Computed values

greenockite (cadmium sulfide) (ε_[1-100] = -0.75%, uniaxial) was studied in DFT-LDA, where its softest optical mode frequency at q = 0 (negative if unstable) equals 39.74 1/cm.
trigonal ordered Sr0.5Ca0.5PdGa in No. 164 was studied in r²SCAN, where its crystallographic density D_x equals 5.878 g/cm³, its mean nearest-neighbor separation equals 2.774 angstrom, its unit cell dimension a equals 4.397 angstrom, its unit cell dimension c equals 8.096 angstrom and its mean bond length between the Pd site and its 3 nearest neighbours equals 2.539 angstrom.
Within rSCAN, Ba2SrY in Cmmm (remark: doubtful: it includes the strain energy of another functional's geometry) is found to have a heat of formation of 0.18 eV/atom.
Within r²SCAN, Sc4ZrTi3In4 in C2/m is found to have a crystallographic density D_x of 5.638 g/cm³, a mean nearest-neighbor separation of 2.909 angstrom, a unit cell dimension a of 14.84 angstrom, a lattice parameter b of 4.953 angstrom, a unit cell dimension c of 8.594 angstrom and a conventional-cell β of 125.4 degrees.